Calculated properties

Compound	Symmetry	Method	Calculated smallest direct gap [eV]
monoclinic SbNS<sub>2</sub>F<sub>6</sub>	No. 12	DD-PBE0	5.169